DFT results

Crystal; Symmetry; Functional; Result
Y2H2ClI3; P3m1; HSE06+D3; volume 25.3 Å^3/atom
GaCoGe; #62; BEEF-vdW; formation energy -0.13 eV per atom